Crystal, Functional, Remark, "Hf–C distance in the transition state, breaking bond [angstrom]", "Imaginary frequency of the transition state (magnitude, rigid slab) [cm⁻¹]", Bader charge on the adsorbate in the transition state (net) [e], Change in forward activation energy on including zero-point energy [eV]
splitting of chemisorbed Hf(CH3NCH2) into a hafnium adatom and adsorbed CH3NCH2 on HfN(100) with a mixed hafnium/nitrogen termination, rev-vdW-DF2, the program warned about an electronic state, 3.99, 100, -0.89, -0.03